DFT results

| formula | space group | system | method | remark | result |
|---|---|---|---|---|---|
| InGaZnO4 in the amorphous state | - | In atom (with a share of the trapped electrons; neighbours O at 2.17, 2.18, 2.23 and 2.28 Å; nearest metal In at 2.90 Å; 1.86 Å from the defect) at an O vacancy holding one H (charge -1; as H on metal; the missing O was bonded to 2 In and 1 Zn; nearest metals In at 1.8 Å, In at 1.9 Å, Zn at 2.2 Å, Ga at 2.8 Å and Ga at 3.0 Å) | LAK ΔSCF on r2SCAN geometries | not checked against measurements; a learned potential made the glass; the structure isn't a minimum in HSE06; it may ionize in a larger cell; metals trap two of the electrons, and in HSE06 such forms are almost never as stable as charge +1; without the cell's charged background, about 0.2 eV higher per unit of positive charge | core-level In 3d binding-energy shift (relative to its element's mean in the defect-free film) -0.42 eV |
| amorphous oxide of In and Zn in the atomic ratio 5:1 | - | In atom (neighbours O at 2.02, 2.19, 2.28, 2.30 and 2.64 Å; H at 1.83 Å; nearest metal In at 3.17 Å; 1.83 Å from the defect) at interstitial H (charge -1; as H on metal; nearest metals In at 1.8 Å, In at 2.3 Å, In at 2.4 Å, In at 3.6 Å and In at 3.7 Å) | r2SCAN ΔSCF | not checked against measurements; a learned potential made the glass; usually not the lowest form at this charge; includes a lasting rearrangement of the glass; without the cell's charged background, about 0.2 eV higher per unit of positive charge | core-level In 3d binding-energy shift (relative to its element's mean in the defect-free film) 0.30 eV |
| amorphous indium gallium zinc oxide with an atomic ratio of In:Ga:Zn = 10:1:1 | - | In atom (neighbours O at 2.11, 2.17, 2.21 and 2.43 Å; H at 1.74 Å; nearest metal Ga at 3.09 Å; 1.74 Å from the defect) at an O vacancy with one H 2.5 Å away (charge -1; as H on metal; the missing O was bonded to 3 In and 1 Ga; the metals nearest to the vacant site are Ga at 1.6 Å, In at 2.1 Å, In at 2.2 Å, In at 2.4 Å and In at 3.6 Å) | r2SCAN ΔSCF | not checked against measurements; a learned potential made the glass; the structure isn't a minimum in HSE06; metals trap two of the electrons, and in HSE06 such forms are almost never as stable as charge +1; without the cell's charged background, about 0.2 eV higher per unit of positive charge | core-level In 3d binding-energy shift (relative to its element's mean in the defect-free film) 0.27 eV |
| amorphous indium gallium zinc oxide with an atomic ratio of In:Ga:Zn = 2:3:1 | - | In atom (with a share of the trapped electrons; neighbours O at 2.14, 2.15 and 2.17 Å; nearest metal Ga at 2.69 Å; 1.69 Å from the defect) at an O vacancy (charge 0; the missing O was bonded to 1 In and 2 Ga; nearest metals Ga at 1.6 Å, In at 1.7 Å, Ga at 2.8 Å, Ga at 3.2 Å and Ga at 3.6 Å) | HSE06 ΔSCF on r2SCAN geometries | not checked against measurements; a learned potential made the glass; includes a lasting rearrangement of the glass | core-level In 3d binding-energy shift (relative to its element's mean in the defect-free film) -0.29 eV |
| amorphous HfO2 on amorphous In2O3 | - | In atom (bonded to 5 O at 2.03 to 2.50 Å; 2.4 Å from the defect's centre; 3.1 Å into the amorphous In2O3 from the interface) at an O vacancy (charge 0; 1.3 Å into the amorphous In2O3 from the interface) in a stack | HSE06 ΔSCF | atoms' shifts narrowly missed their lab check; one small model of the interface | core-level In 3d binding-energy shift (relative to the mean line inside the amorphous In2O3 without the defect) -0.14 eV |
| zinc-blende InP | F-43m | S on P's site next to interstitial H, charge 0, atom: In with 3 P at 2.55 Å and 1 S at 2.58 Å, 2.6 Å from the defect | r2SCAN ΔSCF | such values missed their lab check, which had only other elements; one k-point can split like atoms by about 0.3 eV | core-level In 3d binding-energy shift (relative to the perfect crystal) 0.30 eV; initial-state part of the In 3d shift (relative to the perfect crystal) 0.25 eV; final-state (screening) part of the In 3d shift (relative to the perfect crystal) 0.05 eV |